* polar orthorhombic (Pca21) Hf0.5Zr0.5O2 with La on 6.25% of the cation sites, Ge on 3.12% of the cation sites and compensating vacancies on 1.56% of the O sites, stress-free, one quasi-random Zr15Hf14La2GeO63 cell, uniform polarization reversal through the tetragonal structure: HSE06 on r2SCAN+rVV10 geometries (remark: not checked against measurements; includes an atom's hop to another site) switching barrier 36.8 meV per formula unit
* wurtzite GaN with Sc on 50% of the cation sites, (0001) film at +1% biaxial strain, one quasi-random Ga24Sc24N48 cell, uniform polarization reversal through the layered hexagonal structure: DFT (LDA) (remark: not checked against measurements) switching barrier 102.5 meV per formula unit, energy of the reversed state relative to the start, with the dopants left in place 2.0 meV per formula unit
* wurtzite AlN with Sc on 8.33% of the cation sites, (0001) film at +1% biaxial strain, one quasi-random Al44Sc4N48 cell, lowest unconstrained path found for polarization reversal in 48 formula units: HSE06 on r2SCAN+rVV10 geometries (remark: not checked against measurements) switching barrier 77.2 meV per formula unit
* ZrO2:(Ga,Nb) in the polar Pca2₁ phase, on 3.12% and 3.12% of cation sites respectively, stress-free, one quasi-random Zr30GaNbO64 cell, uniform polarization reversal through the tetragonal structure: DFT (PBEsol) (remark: not checked against measurements) switching barrier 28.0 meV per formula unit, energy of the reversed state relative to the start, with the dopants left in place 0.0 meV per formula unit, spontaneous polarization (half the charge switched along c) 52.1 μC/cm²
* wurtzite GaN alloyed with B at 8.33% of the cation sites, (0001) film at -3% biaxial strain, one quasi-random Ga44B4N48 cell, lowest unconstrained path found for polarization reversal in 48 formula units: DFT (r2SCAN) (remark: not checked against measurements) switching barrier 121.3 meV per formula unit
* polar o-ZrO2 with 3.12% of the cations replaced by Be and 1.56% of the O sites left vacant as compensation, stress-free, one quasi-random Zr31BeO63 cell, lowest unconstrained path found for polarization reversal in 32 formula units: r2SCAN+rVV10 (remark: not checked against measurements) switching barrier 20.8 meV per formula unit
* polar o-ZrO2 with 6.25% of the cations replaced by Ce, (001) film at -2% biaxial strain, one quasi-random Zr30Ce2O64 cell, uniform polarization reversal through the tetragonal structure: DFT (PBEsol) (remark: not checked against measurements) switching barrier 30.7 meV per formula unit, energy of the reversed state relative to the start, with the dopants left in place 2.5 meV per formula unit, spontaneous polarization (half the charge switched along c) 57.4 μC/cm²
* wurtzite Al0.83Sc0.17N alloyed with Gd at 8.33% of the cation sites, stress-free, one quasi-random Al36Sc8Gd4N48 cell, uniform polarization reversal through the layered hexagonal structure: DFT (LDA) (remark: not checked against measurements) switching barrier 126.2 meV per formula unit, energy of the reversed state relative to the start, with the dopants left in place 3.6 meV per formula unit
* ZrO2:(Gd,Nb) in the polar Pca2₁ phase, on 12.5% and 12.5% of cation sites respectively, stress-free, one quasi-random Zr24Gd4Nb4O64 cell, uniform polarization reversal through the tetragonal structure: r2SCAN+rVV10 (remark: not checked against measurements) switching barrier 18.9 meV per formula unit, energy of the reversed state relative to the start, with the dopants left in place -3.7 meV per formula unit, spontaneous polarization (half the charge switched along c) 51.9 μC/cm²
* polar o-ZrO2 with 3.12% of the cations replaced by Ca and 1.56% of the O sites left vacant as compensation, (001) film at +1% biaxial strain, one quasi-random Zr31CaO63 cell, uniform polarization reversal with the polar and spacer layers swapping roles: HSE06 on r2SCAN+rVV10 geometries (remark: not checked against measurements) switching barrier 32.4 meV per formula unit
* w-GaN with Be at 12.5% of the metal sites and charge-balancing vacancies at 4.17% of the N sites, stress-free, one quasi-random Ga42Be6N46 cell, lowest unconstrained path found for polarization reversal in 48 formula units: DFT (r2SCAN) (remark: not checked against measurements) switching barrier 93.8 meV per formula unit
* HfO2 in the polar orthorhombic Pca2_1 phase, (101) film at -1% biaxial strain, lowest unconstrained path found for polarization reversal in 32 formula units: DFT (r2SCAN) (remark: not checked against measurements) switching barrier 61.2 meV per formula unit
* polar o-Hf0.5Zr0.5O2 with 3.12% of the cations replaced by Ca and 1.56% of the O sites left vacant as compensation, (111) film at +1% biaxial strain, one quasi-random Zr16Hf15CaO63 cell, uniform polarization reversal through the tetragonal structure: DFT (PBEsol) (remark: not checked against measurements) switching barrier 38.1 meV per formula unit, energy of the reversed state relative to the start, with the dopants left in place 12.1 meV per formula unit, spontaneous polarization (half the charge switched along c) 47.4 μC/cm²
* columnar-ordered Sc-substituted wurtzite AlN (Sc on 16.7% of cation sites, filled columns parallel to the c axis), stress-free, Al40Sc8N48 cell, uniform polarization reversal through the layered hexagonal structure: DFT (r2SCAN) (remark: not checked against measurements) switching barrier 176.6 meV per formula unit, energy of the reversed state relative to the start, with the dopants left in place 0.0 meV per formula unit
* polar orthorhombic (Pca21) Hf0.5Zr0.5O2 with Ge on 6.25% of the cation sites, (001) film at -1% biaxial strain, one quasi-random Hf15Zr15Ge2O64 cell, lowest unconstrained path found for polarization reversal in 32 formula units: DFT (PBEsol) (remark: not checked against measurements) switching barrier 20.5 meV per formula unit
* wurtzite GaN with Ge on 12.5% of the cation sites and compensating vacancies on 4.17% of the cation sites, stress-free, one quasi-random Ga40Ge6N48 cell, uniform polarization reversal through the layered hexagonal structure: DFT (PBEsol) (remark: not checked against measurements) switching barrier 401.4 meV per formula unit, energy of the reversed state relative to the start, with the dopants left in place 8.3 meV per formula unit, spontaneous polarization (half the charge switched along c) 134.3 μC/cm²
* wurtzite ZnO with Be on 4.17% of the cation sites, stress-free, one quasi-random Zn46Be2O48 cell, lowest unconstrained path found for polarization reversal in 48 formula units: HSE06 on r2SCAN+rVV10 geometries (remark: not checked against measurements) switching barrier 49.7 meV per formula unit
* GaN (wurtzite, compensated vacancies, cation sites 4.17% vacant, N sites 4.17% vacant), stress-free, Ga46N46 cell, uniform polarization reversal through the layered hexagonal structure: HSE06 on r2SCAN+rVV10 geometries (remark: not checked against measurements) switching barrier 373.5 meV per formula unit
* polar o-HfO2 with 6.25% of the cations replaced by Ti, (111) film at +3% biaxial strain, one quasi-random Hf30Ti2O64 cell, lowest unconstrained path found for polarization reversal in 32 formula units: r2SCAN+rVV10 (remark: not checked against measurements; the saddle is unconfirmed) switching barrier 24.2 meV per formula unit
* polar orthorhombic (Pca21) Hf0.5Zr0.5O2 with La on 6.25% of the cation sites, Sc on 6.25% of the cation sites and compensating vacancies on 3.12% of the O sites, stress-free, one quasi-random Hf14Zr14La2Sc2O62 cell, uniform polarization reversal with oxygen crossing the cation planes, through Pbcm: r2SCAN+rVV10 (remark: not checked against measurements; the polar phase is strongly distorted) switching barrier 156.3 meV per formula unit, energy of the reversed state relative to the start, with the dopants left in place 60.6 meV per formula unit, spontaneous polarization (half the charge switched along c) 71.6 μC/cm²
* polar o-HfO2 with 12.5% of the cations replaced by Dy and 3.12% of the O sites left vacant as compensation, stress-free, one quasi-random Hf28Dy4O62 cell, uniform polarization reversal with the polar and spacer layers swapping roles: DFT (r2SCAN) (remark: not checked against measurements) switching barrier 49.7 meV per formula unit, energy of the reversed state relative to the start, with the dopants left in place 40.9 meV per formula unit, spontaneous polarization (half the charge switched along c) 41.5 μC/cm²
* Hf0.5Zr0.5O2 in the polar orthorhombic Pca2_1 phase, (111) film at -1% biaxial strain, one quasi-random Hf16Zr16O64 cell, lowest unconstrained path found for polarization reversal in 32 formula units: DFT (r2SCAN) (remark: not checked against measurements) switching barrier 39.7 meV per formula unit
* ZrO2:(Y,Mo) in the polar Pca2₁ phase, on 12.5% and 6.25% of cation sites respectively, stress-free, one quasi-random Zr26Y4Mo2O64 cell, uniform polarization reversal with the polar and spacer layers swapping roles: DFT (LDA) (remark: not checked against measurements) switching barrier 17.6 meV per formula unit, energy of the reversed state relative to the start, with the dopants left in place 5.8 meV per formula unit, spontaneous polarization (half the charge switched along c) 52.2 μC/cm²
* wurtzite GaN alloyed with B at 4.17% of the cation sites, (0001) film at -2% biaxial strain, one quasi-random Ga46B2N48 cell, lowest unconstrained path found for polarization reversal in 48 formula units: DFT (LDA) (remark: not checked against measurements) switching barrier 127.0 meV per formula unit
* polar orthorhombic (Pca21) HfO2 with Mg on 3.12% of the cation sites and compensating vacancies on 1.56% of the O sites, (001) film at -2% biaxial strain, one quasi-random Hf31MgO63 cell, lowest unconstrained path found for polarization reversal in 32 formula units: r2SCAN+rVV10 (remark: not checked against measurements; the path passes a structure below both polar states) switching barrier 30.5 meV per formula unit
* polar o-HfO2 with 12.5% of the cations replaced by Gd and 3.12% of the O sites left vacant as compensation, stress-free, one quasi-random Hf28Gd4O62 cell, uniform polarization reversal with the polar and spacer layers swapping roles: r2SCAN+rVV10 (remark: not checked against measurements) switching barrier 50.8 meV per formula unit, energy of the reversed state relative to the start, with the dopants left in place 44.9 meV per formula unit, spontaneous polarization (half the charge switched along c) 42.9 μC/cm²
* wurtzite Al0.83Sc0.17N alloyed with In at 16.7% of the cation sites, stress-free, one quasi-random Al32Sc8In8N48 cell, lowest unconstrained path found for polarization reversal in 48 formula units: HSE06 on r2SCAN+rVV10 geometries (remark: not checked against measurements) switching barrier 79.6 meV per formula unit
* wurtzite AlN with Zn on 6.25% of the cation sites and compensating vacancies on 2.08% of the N sites, stress-free, one quasi-random Al45Zn3N47 cell, lowest unconstrained path found for polarization reversal in 48 formula units: DFT (PBEsol) (remark: not checked against measurements) switching barrier 81.4 meV per formula unit
* polar o-ZrO2 with 18.8% of the cations replaced by Sn, stress-free, one quasi-random Zr26Sn6O64 cell, uniform polarization reversal with the polar and spacer layers swapping roles: DFT (r2SCAN) (remark: not checked against measurements) switching barrier 14.4 meV per formula unit, energy of the reversed state relative to the start, with the dopants left in place -6.4 meV per formula unit, spontaneous polarization (half the charge switched along c) 37.9 μC/cm²
* w-ZnO with 4.17% In and 2.08% compensating vacancies on the cation sublattice, stress-free, one quasi-random Zn45In2O48 cell, uniform polarization reversal through the layered hexagonal structure: DFT (r2SCAN) (remark: not checked against measurements) switching barrier 94.8 meV per formula unit, energy of the reversed state relative to the start, with the dopants left in place -0.8 meV per formula unit, spontaneous polarization (half the charge switched along c) 81.7 μC/cm²
* HfO2:(Sc,Ta) in the polar Pca2₁ phase, on 6.25% and 6.25% of cation sites respectively, stress-free, one quasi-random Hf28Sc2Ta2O64 cell, lowest unconstrained path found for polarization reversal in 32 formula units: DFT (PBEsol) (remark: not checked against measurements) switching barrier 55.6 meV per formula unit
* HfO2 in the polar orthorhombic Pca2_1 structure with Gd replacing 6.25% and Ce replacing 3.12% of the cations, charge-balanced by vacancies on 1.56% of the O sites, stress-free, one quasi-random Hf29Gd2CeO63 cell, uniform polarization reversal through the tetragonal structure: DFT (PBEsol) (remark: not checked against measurements) switching barrier 59.8 meV per formula unit, energy of the reversed state relative to the start, with the dopants left in place 28.8 meV per formula unit, spontaneous polarization (half the charge switched along c) 47.3 μC/cm²